First-principles data

SrO4Cl2 (space group Ccce) by r2SCAN+D3(BJ) => m_e* 0.71 m0
ordered In0.625Ga0.375Te0.5Se0.5 (space group Cm), 2D slab, 1 layer by HSE06+D3(BJ) => m_e* 0.30 m0
ordered RbNa0.5Li0.5Te (space group P-4m2) by DFT-PBEsol => m_e* 0.22 m0
InGa3ScAlN6 (space group R3) by DFT-PBEsol => m_e* 0.20 m0
ordered Sr0.5Ca1.5Ge (space group Pmc2_1) by HSE12s => m_e* 0.23 m0
RbSc5Te7Se (space group Cm) by DFT (r2SCAN) (remark: doubtful) => m_e* 0.54 m0
ordered Ta1.5Nb0.5O5 (space group Pm) by BLYP (remark: doubtful) => m_e* 0.78 m0
Ga2Al2B2As5P (space group C2) by DFT-PBEsol (remark: doubtful: it relaxed to a cell whose proportions differ from the given one's by over 8%) => m_e* 0.32 m0
Mg2Hg4SeS5 (space group P1) by hybrid DFT (HSE06) => m_e* 0.13 m0
Bi4Te4SO (space group P2/m) by HSE06+D3(BJ) => m_e* 0.07 m0
Cs5CuSb2 (space group R-3m) by MVS => m_e* 0.48 m0
CdAt2 (space group R-3m) by HSE06+D3 => m_e* 0.15 m0
CaSn2S3 (space group I4/mmm) by DFT (r2SCAN) => m_e* 0.12 m0
Na2LaYTeS3 (space group Pm) by optB88-vdW => m_e* 0.53 m0
K4InBr5 (space group I4/m) by DFT-PBEsol => m_e* 0.49 m0
PtOF2 (space group Pca2_1) by rVV10 => m_e* 2.56 m0
CaH2PbO2Br2 (space group Cm) by r2SCAN+rVV10 => m_e* 0.56 m0
Ba4Ca3MgGe4 (space group Pm) by DFT (r2SCAN) => m_e* 0.31 m0
RbKMg2BiSb (space group Imm2) by DFT (r2SCAN) => m_e* 0.13 m0
Cs2KMoCl6 (space group Fm-3m) by revTPSS (remark: doubtful) => m_e* 2.13 m0
Mg2VI6 (space group P-31m), 2D slab, 2 layers by rVV10 (remark: doubtful) => m_e* 3.86 m0
ordered Mg0.25Cd0.25Zn0.5Te (space group R3m) by DFT-PBEsol => m_e* 0.09 m0
ScCuSeS (space group Cm) by r2SCAN+D3(BJ)-ATM (remark: doubtful) => m_e* 0.71 m0
Al6PAs5 (space group C2) by DFT (LDA) => m_e* 0.31 m0